DFT results

According to r2SCAN+rVV10 with HSE06 band edges, interstitial Li in SI2O6 (space group C2/c) (remark: further charges may be stable) has a unpaired electrons (charge +1) of 0.00 and a unpaired electrons (charge 0) of 1.